Within r²SCAN, TaMn₄Zn (space group #216) is found to have a Ta 5d PDOS at E_F (states/eV/Ta atom) of 0.50, a Mn 3d PDOS at E_F (states/eV/Mn atom) of 0.53 and a Zn 3d PDOS at E_F (states/eV/Zn atom) of 0.015.

Cu₅Si₂Te₇ (space group #5) was studied in r2SCAN+rVV10, where its 3d-projected electron count per Cu site in the occupied bands equals 9.8, its occupied Cu 3d band center relative to the Fermi level equals -2.49 eV, its 3p-projected electron count per Si site in the occupied bands equals 2.5, its 5s-projected electron count per Te site in the occupied bands equals 1.8, its occupied Te 5s band center relative to the Fermi level equals -11.74 eV and its 5p-projected electron count per Te site in the occupied bands equals 4.5.